Computed values

When the (101) surface of Ti4Rh5Al [P4/mmm] (11.5 Å film) is calculated with DFT (PBEsol), the workfunction is 3.90 eV.

When a (101) surface slab of Fe8N (~8 Å thick) is calculated with optPBE-vdW, the workfunction is 5.02 eV.

We ran DFT (PBEsol) on the (001) surface of BaPtGa [P213] (10.2 Å film) and found that its workfunction is 3.01 eV.

We ran optB88-vdW on MgTi2Nb(110) [P4/mmm, tetragonal] (9.3 Å thick) and found that its workfunction is 4.37 eV.

We ran r2SCAN meta-GGA on Pd2NiSn4(10-11) [R-3m, rhombohedral] (14.4 Å thick) and found that its workfunction is 4.45 eV.

We ran DFT (PBEsol) on ScZrRu2(110) [Fm-3m, cubic] (9.0 Å thick) and found that its workfunction is 4.15 eV.

We ran DFT (PBEsol) on TiCoNiZn(110) [F-43m, cubic] (4.1 Å thick) and found that its workfunction is 4.32 eV.

We ran SOGGA on the (10-10) surface of Fe5Sn [P-3m1] (14.2 Å film) and found that its workfunction is 4.07 eV.

When SrAg2Al2(100) [I4/mmm, tetragonal] (6.5 Å thick) is calculated with DFT (PBEsol), the workfunction is 3.46 eV.

We ran HSE06 hybrid DFT on HfZrSbAs(11-20) [P-3m1, trigonal] (5.8 Å thick) and found that its workfunction is 4.09 eV.

We ran HSE06 hybrid DFT on the (11-20) surface of Ta3WC3 [R3m] (4.6 Å film) and found that its workfunction is 4.01 eV.

We ran HSE06 hybrid DFT on TaNiSi(11-20) [R-3m, rhombohedral] (7.7 Å thick) and found that its workfunction is 4.36 eV.

When α-NaHg(001) (7.7 Å thick) is calculated with DFT (PBEsol) (remark: doubtful), the workfunction is 2.97 eV.

When IrRh(010) [Pmmn, orthorhombic] (11.4 Å thick) is calculated with MS0, the workfunction is 5.45 eV.

When BaLa2O2(101) [I4/mmm, tetragonal] (4.1 Å thick) is calculated with WC (remark: doubtful), the workfunction is 0.77 eV.

We ran HSE06 hybrid DFT on the (010) surface of K2BF6 [Cm] (7.8 Å film) and found that its workfunction is 7.72 eV.

We ran r2SCAN meta-GGA on HfNi3Zn2(10-10) [P-3m1, trigonal] (10.8 Å thick) and found that its workfunction is 3.84 eV.

When MnFe3(0001) [P6_3/mmc, hexagonal] (9.7 Å thick) is calculated with TM, the workfunction is 4.61 eV.

When Nb2Ni2GeSi(110) [Pmc2_1, orthorhombic] (9.8 Å thick) is calculated with DFT (PBEsol), the workfunction is 3.75 eV.

We ran HSE06 hybrid DFT on a (10-10) surface slab of Ca2MgRh3 (approximately 10 Å thick, indexed in the ordered unit cell, with Sr on the outermost Ca sites) and found that its workfunction is 2.52 eV.

When TiNi2Cu(001) [Pmmn, orthorhombic] (4.4 Å thick) is calculated with r2SCAN meta-GGA, the workfunction is 4.39 eV.

When Ni2AuSn4(11-20) [R-3m, rhombohedral] (6.3 Å thick) is calculated with r2SCAN meta-GGA, the workfunction is 4.45 eV.

We ran HSE12 on the (100) surface of SrRhCoAs2 [I-4m2] (7.8 Å film) and found that its workfunction is 4.14 eV.

When BaPdZnSb2(110) [P4/nmm, tetragonal] (4.8 Å thick) is calculated with HSE06 hybrid DFT, the workfunction is 3.46 eV.